Simulation summary

Ga1 P1 Ti2 (#166) by GGA-PBEsol → Debye temperature ΘD from the average sound velocity 381.8 K
Ca1 F1 S1 (#12), cell parameters taken from BaSF by PET-MAD-S 1.6 (machine-learned potential) → softest optical mode frequency at q = 0 (negative if unstable) -73.19 1/cm
Au4 Ba1 Ca1 Si4 (#65) by GGA-PBEsol → density of states N(E) averaged over approximately EF ± 0.2 eV 0.358 states/eV per atom
B2S2O9 (C2) by DFT-LDA (remark: doubtful: it includes the strain energy of another functional's geometry) → formation energy -2.01 eV/atom
Ca2Au3 (P-3m1) by WC → volume 24.0 Å^3/atom
Cu4 Mg1 Sn1 (#216), biaxially strained by -2% in the (001) plane by r²SCAN+rVV10 → volume 13.7 Å^3/atom
LaYCuZn (P4mm) by MACE-MPA-0 (machine-learned potential) → formation energy -0.26 eV/atom
Fe1 Pd1 Pt2 (#123), uniaxial [110] strain of +1.5%, laterally clamped by LAK → total magnetic moment per atom 1.20 μB/atom
Ag1 Cu2 Mg3 (#164) by GGA-PBEsol → softest optical mode frequency at q = 0 (negative if unstable) 79.70 1/cm, phonon-limited basal-plane resistivity at 300 K 4.298 μΩ·cm, phonon-limited electrical resistivity ρc at 300 K 4.448 μΩ·cm, λe-ph 0.263, average distance an electron travels between collisions at 300 K 21.06 nm
Pb1 Se4 Zn3 (#215) by GGA-PBEsol (remark: without LO-TO splitting) → highest-frequency Γ mode without LO–TO splitting 191 1/cm
Ni1 O2 Pd1 (#166), biaxially strained by -1% in the (0001) plane by GGA-PBEsol (remark: without LO-TO splitting) → highest-frequency Γ mode without LO–TO splitting 623 1/cm
TiSiO4 (Cmmm) by vdW-DF2 → hole eff. mass (directional harmonic avg.) 1.843 mₑ